Computed values

zinc blende AlP in F4̄3m, No. 216, interstitial As (Asᵢ) by DD-RSH-CAM => shortest As–P separation, defect charge +1 2.27 Å, shortest As–P separation, defect charge 0 2.27 Å, shortest As–Al separation, defect charge -1 2.28 Å